Calculated properties

| compound | symmetry | theory | energy separation ΔE to the next valence band [eV] |
|---|---|---|---|
| PbSbO2At | Cmcm | DFT (r2SCAN) | 0.00 |